Calculations on a surface Mo atom (bonded to H and 10 Mo; level with the adsorbate-free surface's top heavy atom; one of 4 alike) beside the adsorbed product of the step SiH3* → SiH2* + H* (earlier: SiH4 dissociates at its bond to H) on clean Mo(110) (θ = 0.89 nm⁻²) with r2SCAN ΔSCF on r2SCAN+rVV10 geometries (remark: its lab check passed, but had no case like this; the product may have lower forms) yield an EB(Mo 3d5/2) (EF = 0, calibrated to one experimental line) of 227.73 eV, a XPS chemical shift of Mo 3d5/2 from the substrate component of -0.16 eV, an initial-state contribution to the Mo 3d5/2 core-level shift relative to the substrate peak of -0.03 eV and a Mo 3d5/2 core-level shift from the substrate line (final-state part only) of -0.13 eV. With r2SCAN+rVV10, we obtain for EtCOOH adsorbed on bare Cu(111) (undissociated, 1.14 molecules/nm²) a deformation energy of the surface of 0.05 eV, an adsorbate deformation energy of 0.08 eV, an interaction energy of the deformed adsorbate and surface of -0.85 eV and a nonlocal dispersion contribution to the adsorption energy of -0.29 eV. With ωB97M-V/C-PCM//B3LYP-D4, we obtain for aqueous-phase HCl attack cleaving the B–O linkage of a B(OH)2-OSi(OH)3 cluster representing borosilicate glass (3 additional explicit water molecules, 1 M preassociated etchant, associative pathway) (remark: this method missed its lab check) a Gibbs free energy of association of the separated reactants into the reactant complex at 25 °C of 7.7 kJ/mol, a G_rel of the 1st TS (forming B–Cl bond, 25 °C, zero at separated reactants) of 73.9 kJ/mol, a free-energy difference at 25 °C (first intermediate, an adduct, minus separated reactants) of 64.8 kJ/mol, a G_rel of intermediate 2 (adduct, 25 °C, reference: reactants at infinite separation) of 76.0 kJ/mol, a G_rel of the 3rd TS (B-O bond-breaking step, T = 25 °C, zero at isolated reactants) of 88.1 kJ/mol and a Gibbs free energy of the product complex relative to the separated reactants at 25 °C of 74.4 kJ/mol. With LAK on r2SCAN geometries, we obtain for an O atom (bonded to 4 In; 3.42 Å from the defect) at interstitial H (charge +1; as a hydroxyl; nearest metals In at 2.6 Å, In at 2.6 Å, In at 2.8 Å, In at 2.8 Å and In at 3.5 Å) in In2O3 (amorphous) (remark: such values missed their lab check; a learned potential made the glass) an electric quadrupole coupling constant C_Q of the O-17 nucleus of -1.86 MHz. Calculations on selenium on the oxygen site in monoclinic zirconia (at the 4e position with 3 Zr and 1 O nearest neighbours, average bond length 2.21 Å, with elemental reservoirs) with HSE06 (remark: an unsure finite-size correction; not checked against measurements) yield an E_f(q = +6, EF = E_VBM) of -4.25 eV. Calculations on gaseous GaH2(PH3) (name: dihydrido(phosphine)gallium) with PBE0-D3(BJ)//ωB97X-D3(BJ) (remark: not checked against measurements) yield a vertical ionization potential of 6.76 eV, an ionization energy (adiabatic) of 5.96 eV, an EA_vert of 0.45 eV, an electron affinity (adiabatic) of 0.94 eV and an anion vertical electron detachment energy (VEDE) of 1.30 eV. With rev-vdW-DF2, we obtain for HCN adsorbed on Si-terminated tetragonal WSi2(112) (remark: this method missed its lab check on binding energies; the surface itself rearranges) a ΔG_ads (harmonic approximation, 200 °C, 10 Pa) of -0.29 eV, a ΔG_ads (harmonic approximation, 300 °C, 10 Pa) of -0.03 eV and a ΔG_ads (harmonic approximation, 400 °C, 10 Pa) of 0.24 eV. With ωB97M-V/SMD//B3LYP-D4 with 12 explicit outer waters, we obtain for the aqueous equilibrium [Pd(H2O)4]²⁺ ⇌ [Pd(OH)(H2O)3]⁺ + H⁺ (remark: this method missed its lab check; the method's mean absolute error on like measurements is 1.6 log units; a structure keeps a stray imaginary mode) an acid dissociation constant (pKa) at 25 °C of 2.6 and a ΔrG° at 25 °C of 14.8 kJ/mol. With B2GP-PLYP-D3(BJ)//ωB97X-D3(BJ), we obtain for the RhF5 + F⁺ + 2e⁻ channel in the electron ionization of gas-phase RhF6 (remark: not checked against measurements) a thermochemical reaction threshold ΔE(0 K) of 19.54 eV. With HSE06 on r2SCAN geometries, we obtain for a Ga atom (bonded to 4 O at 1.81 to 1.93 Å) in InGaZnO4 (amorphous, quench rate = 270 K/ps) (defect-free quenched configuration #6) (remark: such values missed their lab check; a learned potential made the glass) a ⁷¹Ga C_Q of 18.2 MHz. With ωB97X-D3(BJ), we obtain for gaseous Zn(NH2)2⁻ (doublet, anion of: diamidozinc) (remark: the ion is at best metastable) a distance between the central Zn atom and a coordinating N atom of 1.922 Å and an angle between two Zn–N bonds of 132 deg. With r2SCAN+rVV10 with PBEsol's Born charges and ε∞, we obtain for MgO:Be (rock salt, 4 Be_Mg in 16 f.u.) (one quasi-random cell, (111) film at 0% biaxial strain, space group P1, pseudocubic axes a ≤ b ≤ c, single domain at 0 K and fixed strain) (remark: not checked against measurements; for one orientation of the dopants; r2SCAN+rVV10 misses the rise in permittivity seen in real (Be,Mg)O films) an out-of-plane differential permittivity averaged over fields from −1 to +1 MV/cm of 9.06, an induced polarization along the film normal at E = 1 MV/cm of 0.71 μC cm⁻² and an energy density ∫E dP on charging to 1 MV/cm along the surface normal of 0.36 J/cm³. With r2SCAN ΔSCF on r2SCAN+rVV10 geometries, we obtain for a C atom (bonded to 3 H and N; one of 2 alike) of intact adsorbed HNMe2 on hydroxylated monoclinic HfO2(-111), with 2.3 terminal OH and 2.3 bridging OH per nm² (coverage 0.76 per nm²) (remark: not checked against measurements) a core-level C 1s binding-energy shift (relative to C bonded to 3 H and N in gaseous HNMe2) of -0.79 eV, an initial-state part of the C 1s shift (relative to C bonded to 3 H and N in gaseous HNMe2) of 0.58 eV and a final-state (screening) part of the C 1s shift (relative to C bonded to 3 H and N in gaseous HNMe2) of -1.37 eV. With transition-state theory on rev-vdW-DF2//r2SCAN+rVV10, we obtain for Ge2H6 adsorbed on amorphous SiO2 film surface with an areal OH density of 4.1/nm² (at a gas pressure of 10 Pa, in a 1.45 nm² simulation cell) (remark: not checked against measurements; one patch of a glass that a learned potential made; the slab has a lower form) a log10 of the equilibrium fractional coverage by the intact molecule at 250 °C, ignoring reactions of -7.5. Calculations on an O atom (neighbours Zn at 2.04 Å (which has 4 O), Zn at 2.04 Å (5 O), In at 2.14 Å (6 O), In at 2.16 Å (6 O)) in amorphous InZnO_x (In/Zn = 1/3) (quenched sample no. 3, free of defects, convolved with a 1 eV broadening function, energies calibrated on the observed peak of ZnO) with LAK with a full core hole on r2SCAN geometries (remark: such values missed their lab check; a learned potential made the glass) yield a photon energy at which the O K-edge absorption cross section first reaches 0.25 Mb of 531.98 eV, an intensity-weighted mean energy of the O K-edge absorption (528–548 eV) of 538.35 eV and an O K-edge absorption peak energy (single peak) of 535.0 eV. Calculations on a Ga atom (bonded to 4 O; 2.58 Å from the defect) at interstitial H (charge +1; as a hydroxyl; nearest metals Ga at 2.4 Å, Ga at 2.6 Å, In at 2.6 Å, Ga at 2.8 Å and Ga at 2.9 Å) in amorphous In-Ga-Zn oxide (In:Ga:Zn = 1:4:1) with HSE06 on r2SCAN geometries (remark: such values missed their lab check; a learned potential made the glass; includes a lasting rearrangement of the glass) yield a ⁷¹Ga C_Q of 16.1 MHz. Calculations on an ordered monolayer of the alkyne C20H38 (Si-H* + R-C≡CH → Si-CH=CHR*, R = octadecyl) on Si(111), with one H on each top Si atom with optB88-vdW on rev-vdW-DF2 geometries (remark: not checked against measurements; a small difference, which magnifies errors) yield a differential reaction energy per molecule from 3.13 to 3.91 molecules/nm² (negative = favorable) of -4.6 eV and a differential reaction energy per molecule from 3.91 to 5.21 molecules/nm² (negative = favorable) of -1.1 eV. With HSE06 on r2SCAN geometries, we obtain for an O atom (bonded to 2 In and 1 Zn; 2.78 Å from the defect) at an O vacancy holding two H (charge 0; as two H on metals; the missing O was bonded to 1 Ga and 3 Zn; nearest metals Zn at 1.7 Å, Zn at 1.9 Å, Zn at 1.9 Å, Ga at 2.4 Å and In at 3.5 Å) in amorphous InGaZnO_x (In/Ga/Zn molar ratio 1/2/1) (remark: such values missed their lab check; a learned potential made the glass; includes a lasting rearrangement of the glass) an electric quadrupole coupling constant C_Q of the O-17 nucleus of 5.81 MHz. With PBE0-D3(BJ)//ωB97X-D3(BJ), we obtain for gaseous RuCl3(NH2) (name: amidotrichlororuthenium) (remark: not checked against measurements) a vertical ionization potential of 8.91 eV, an ionization energy (adiabatic) of 8.77 eV and an EA_vert of 2.15 eV. With ωB97M-V/SMD//B3LYP-D4, we obtain for the second transition state in the aqueous cleavage of the Si-N bond of Si(OSiH3)3-NHSiH3 (a cluster model of silicon oxynitride) by OH⁻ (3 further explicit waters, etchant at 1 mol/L, associative path; at this point: H transfer) a Wiberg bond index of the Si–N bond to the leaving group of 0.50, an IAO atomic charge at the Si centre of 1.81 e and an IAO atomic charge on the departing N atom of -1.04 e. Calculations on the reaction Si-O + H2 → Si-H + H-O of one molecule with one Si-O bond in phosphosilicate glass with one P to eight Si (modelled as Si32P4O74) (at one 1.63 Å bond picked for a low transition state, with the attacked Si bonded to 4 O, and the leaving O to 2 Si at an angle of 127° to the bond, in the product) with r2SCAN+rVV10 (remark: the glass is a bond-switching model) yield a Si(attacked)–O(leaving) distance of 2.67 Å, a distance of the molecule's attacking hydrogen atom from the attacked silicon atom of 1.45 Å, a d(H_attacking–H_transferred) of 2.22 Å and a distance between the leaving O and the transferred H of 0.96 Å. With r2SCAN, we obtain for scandium on the gallium site in hexagonal gallium nitride (most stable geometry for each charge state) (remark: not checked against measurements) a V_rel (q = 0) of 5.6 Å3, a rate of change of formation energy with (001) in-plane biaxial tensile strain at charge 0 of -133 meV/% and a strain derivative of the defect formation energy under uniaxial tension along [100], charge state 0 of -45 meV/%. With r2SCAN, we obtain for the C40 VSi2(0001) / 7 atomic planes of Ta-terminated rock-salt TaN(111) / C40 VSi2(0001) junction (layers named in order from the bottom, domain matching 3:7:3 in surface cells, strain within 3.1%, close-packed rows offset in azimuth by 18° then 18° relative to the preceding layer) (remark: an idealized interface) an interfacial separation between TaN and the overlying VSi2 of 2.26 Å, a shortest N–Si interatomic distance at the upper VSi2/TaN interface of 3.59 Å, a shortest N–V interatomic distance at the upper VSi2/TaN interface of 3.67 Å, a shortest Ta–Si interatomic distance at the upper VSi2/TaN interface of 2.46 Å and a shortest Ta–V interatomic distance at the upper VSi2/TaN interface of 2.56 Å. With r2SCAN, we obtain for a freestanding [110]-oriented nanowire, 1.52 nm in diameter, of ruthenium aluminide (RuAl) (space group Pm-3m) (58 atoms per unit cell, composition Al29Ru29) (remark: magnetic here, unlike the bulk, perhaps spuriously; functionals differ widely on its moments) a largest local magnetic moment on any atom of 1.57 Bohr magnetons, a minimum atomic magnetic moment m_min (negative when opposite to the largest moment) of -0.40 Bohr magnetons and a net total of the atom-resolved magnetic moments (58-atom cell) of 5.90 Bohr magnetons. With rev-vdW-DF2, we obtain for an ordered monolayer of the phosphonic acid C10H6F17O3P (R-PO(OH)2 → RPO3H* + ½ H2, R = 1H,1H,2H,2H-perfluorodecyl) on clean W(110) (packing density 2.83 molecules/nm², 1 per supercell) (remark: this kind of calculation missed its lab check; such changes were mostly too negative) a work function shift relative to the uncoated surface of -1.79 eV. With r2SCAN, we obtain for Zn on In's site with added H near the interface of amorphous Al2O3 on bixbyite In2O3(001) (3.9 Å into the bixbyite In2O3 from interface 1) (remark: one site in one model; not checked against measurements) a defect passivation energy for atom exchange with H2 molecules at a mid-gap Fermi level in bixbyite-type In2O3 (negative when exothermic) of -1.90 eV. With PBE0-D3(BJ)//ωB97X-D3(BJ), we obtain for the gas-phase oxidative addition of HI to Rh(CH2CHCH2)(CO)2 to form RhH(CH2CHCH2)I(CO)2 (remark: the same calculation in ωB97M-V missed its lab check on transition metals' reaction enthalpies; the path may end in a higher isomer of the product) a ΔrH(298 K) of -60.8 kJ/mol. With r2SCAN+rVV10//rev-vdW-DF2, we obtain for the reaction CO2* → CO* + O* on Ir(111) (remark: the same calculation in rev-vdW-DF2 missed its lab check) an Ea from the adsorbed reactant of 0.42 eV and a TS energy vs. gas-phase reactant of 0.16 eV. Calculations on polar orthorhombic (Pca21) ZrO2 with Y on 3.12% of the cation sites, Ga on 3.12% of the cation sites and compensating vacancies on 1.56% of the O sites (stress-free, one quasi-random Zr30YGaO63 cell, lowest unconstrained path found for polarization reversal in 32 formula units) with LDA (remark: not checked against measurements; its saddle is one of uniform reversal) yield a ferroelectric switching barrier of 20.7 meV per formula unit. With r2SCAN+rVV10, we obtain for the etch step (*N)3SiF + COF2(g) → (*N)2SiF2 + *N(COF) (COF2 breaking the Si-N back bond) on amorphous Si3N4 surface bearing 4.3 fluorine atoms and 4.3 NH groups per square nanometer (cleavage of the 1.77 Å bond of the Si initially coordinated by F at 1.58 Å and N at 1.73, 1.77 and 1.80 Å, cell area 1.16 nm²) (remark: one patch of a glass that a learned potential made; one site of one small amorphous model; the surface is metastable, as it has a lower form) a Si-F distance at the transition state (a bond that the reaction forms) of 2.02 Å, a N-C distance at the transition state (a bond that the reaction forms) of 1.42 Å, a scissile F–C bond length in the transition structure of 1.66 Å, a scissile Si–N bond length in the transition structure of 1.95 Å and a lower bound for the imaginary wavenumber at the transition state of 305 cm^-1. Calculations on *SiCl4 → *SiCl3 + *Cl on the Co/Si-terminated CoSi2(110) facet with harmonic transition-state theory on r2SCAN+rVV10//rev-vdW-DF2 (remark: the same calculation in rev-vdW-DF2 missed its lab check on barriers; the saddle is mainly another motion than the bond's breaking) yield a log10(kf/s⁻¹) at 200 °C of 5.8, a log10(kf/s⁻¹) at 300 °C of 6.9, a log10(kf/s⁻¹) at 400 °C of 7.7, a log10(k_rev/s⁻¹) at 300 °C, per site at unit coverages of -2.5 and a log₁₀ of the surface reaction probability per collision from the gas phase at 300 °C of -4.7. With HSE06 on r2SCAN geometries, we obtain for an O atom (bonded to 4 In; 2.92 Å from the defect) (the higher in coupling of 2 such) at an O vacancy holding two H (charge +2; as one H on metal and a hydroxyl; the missing O was bonded to 3 In; nearest metals In at 1.8 Å, In at 2.2 Å, In at 2.3 Å, In at 3.7 Å and In at 3.7 Å) in amorphous InGaO_x (In/Ga = 3/1) (remark: such values missed their lab check; a learned potential made the glass) an electric quadrupole coupling constant C_Q of the O-17 nucleus of 3.66 MHz.